1. a free-standing (101) film of 8 cation layers cut from polar orthorhombic (Pca21) HfO2, polar axis c, with 2 × (O replaced by 2 F) on each face per 36 Å² cell: r2SCAN on r2SCAN+rVV10 geometries (remark: not checked against measurements; it may have no barrier to the lower form; only metastable) vacuum level at the polarization's positive face minus that at its negative face -1.64 eV